{"compound": "ZrSnSe4", "space_group": "C2/m", "system": "on the lattice of ZrTiSe4", "method": "r2SCAN-L", "density of states within about 0.2 eV of the Fermi level [states/eV per atom]": 0.182}